## Li2AgCl3 (lithium silver chloride) in Immm, No. 71, +1.6% (100) biaxial strain
HSE results
computed smallest direct gap: 5.170 eV